Computed values

Task: estimate the rVV10 result for CdSbBr (P2₁/m).
Answer: Br-site bond length averaged over the 2 nearest neighbours 2.821 Å